Computed values

| formula | space group | system | functional | remark | result |
|---|---|---|---|---|---|
| Rb2NaInICl3 | Pm | - | PBEsol | - | volume 34.2 Å³/atom |
| ordered MgSe0.5Te0.5 | I-42d, no. 122 | -2.4% biaxial strain in the (001) plane | PBEsol | without LO-TO splitting | top optical phonon 312 cm-1 |
| GaAlS2Se | Cm, no. 8 | -2.4% uniaxial strain along [010] | LDA | - | calculated band gap 1.67 eV |
| NiAu3 | C2/m, no. 12 | - | PBEsol | - | calculated band gap 0.00 eV |
| La2P | Pnnm, no. 58 | - | HSE12s | - | elastic Debye temperature 203.8 K |
| Ti2Pd2LiAg | Amm2, no. 38 | - | r2SCAN | without LO-TO splitting | top optical phonon 463 cm-1 |
| Sc2Rh4ZnGa | P4/mmm | - | PBEsol | - | lowest optical phonon at the zone centre (negative if imaginary) 105.5 cm⁻¹; resistivity from phonons at 300 K (in the basal plane) 10.24 μΩ cm; resistivity from phonons at 300 K (along c) 10.00 μΩ cm; electron-phonon coupling constant λ 0.161; electrons' mean free path at 300 K 16.02 nm |
| Nb3AlC | Pm-3m, no. 221 | - | PET-OMat-S (machine-learned potential) | - | lowest optical phonon at the zone centre (negative if imaginary) 147.9 cm⁻¹ |